Cd2Zn3TeSSe3 (Pm) by N12 -> volume 25.2 A^3/atom
SnGe3O8 (Pmmm) by M06-2X -> calculated widest DOS gap near the Fermi level EF 7.630 eV, calculated HOMO-LUMO gap 7.630 eV
La2Pt2In (P4/mbm), Pb-on-In substitution, sublattice concentration 1/6 by r2SCAN-L -> average DOS within approximately ±0.4 eV of the Fermi level 0.630 states/eV per atom
RhCo7 (P-6m2) by PBEsol+DMFT -> max. long-lived d moment (PM state) 0.779 μ_B, largest equal-time local magnetic moment of any d shell 1.620 μ_B
V4Cr (R-3m), (10-11) surface plane, 10.3 Å thick film by HSEsol -> work function φ 3.75 eV
NiCu4Al2 (Cm), (010) surface, 5.4 Å film by DFT-r2SCAN -> work function φ 4.41 eV
ZnMoO4 (P2/c), Mn substituting for Mo, 1 in 4 by r2SCAN+rVV10 -> total magnetic moment per cell 1 μ_B, largest local spin magnetic moment μ_spin 1.144 μ_B
MgHgZnTe3 (Cm), (010) surface plane, 8.9 Å thick film by DFT-PBEsol -> conduction band minimum below the vacuum level 3.77 eV
CoCr2Te4 (C2/m), (001) surface plane, 11.6 Å thick film by DFT-HSE06 -> net magnetization 1.02 μB per atom
NaMoF6 (Fm-3m), (001) surface plane, 12.5 Å thick film by DFT-r2SCAN (remark: doubtful: the run may have ended in a false, metastable or unconverged electronic or spin state) -> average DOS within approximately ±0.2 eV of the Fermi level 0.374 states/eV per atom, DOS spin polarization near EF 100 %, largest local spin magnetic moment μ_spin 0.927 μ_B
NiAs-type scandium monotelluride by DFT-HSE06 -> average DOS within approximately ±0.4 eV of the Fermi level 0.528 states/eV per atom
TiVGe (I4/mmm), (001) surface plane, 6.9 Å thick film by PET-OMat-S (machine-learned potential) -> specific surface energy 1.48 J/m²
La2AgSi (P21/m), neutral La-on-Ag antisite defect, 32 atoms per supercell, pure elements as reference by SevenNet-0 (machine-learned potential) -> E_f 0.84 eV
Chevrel-phase Mo3Te4, vanadium-on-Mo substitution, sublattice concentration 1/12 by DFT-PBEsol -> energy of substitution -0.04 eV
Mn4Ag3AuCu4Al4 (P-43m) by DFT-PBEsol -> density 8.120 g/cc, mean nearest-neighbour distance 2.634 Å, lattice parameter a 6.086 Å, mean nearest-neighbour (NN) distance of gold for a coordination number of 8 2.635 Å, mean nearest-neighbour (NN) distance of silver for a coordination number of 8 2.635 Å
Nb2Se9 (C2/c), neutral Se vacancy (site 2 of 5), 44-atom cell by r2SCAN+rVV10 -> calculated widest DOS gap near the Fermi level EF 0.478 eV, calculated HOMO-LUMO gap 0.478 eV
RbLi2BiCl6 (R-3), (11-20) surface plane, 13.1 Å thick film by DFT-r2SCAN (remark: doubtful: the cells may differ in a second way, such as a distortion that only some of them made, so their differences needn't come from the stated change) -> specific surface energy 0.18 J/m²
Ti3Zn2Ga (Cmmm), (100) surface plane, 4.0 Å thick film by DFT-PBEsol -> average DOS within approximately ±0.2 eV of the Fermi level 2.119 states/eV per atom
ZrNi2Al5 (I4/mmm), W-on-Zr substitution, sublattice concentration 1/5 by MS0 (remark: doubtful: it includes the strain energy of another functional's geometry) -> energy of substitution 2.16 eV
Sc3Zn4Si2 (P-62m), (10-10) surface plane, 22.2 Å thick film by SOGGA -> average DOS within approximately ±0.2 eV of the Fermi level 0.382 states/eV per atom
In5Ga3Te4Se4 (Cm), 2D form, 1 monolayer by HSE12s -> average electron effective mass 0.30 m_e
TiAu2Al (Fm-3m), (110) surface plane, 11.3 Å thick film by DFT (LDA) (remark: doubtful: it includes the strain energy of another functional's geometry) -> specific surface energy 1.56 J/m²
Mg4La2PtAg (Amm2), (010) surface plane, 8.8 Å thick film by rMGGAC -> average DOS within approximately ±0.2 eV of the Fermi level 0.612 states/eV per atom
Hf2Zn2Ga (Cmmm) by PET-OMat-S (machine-learned potential) -> volume 17.5 A^3/atom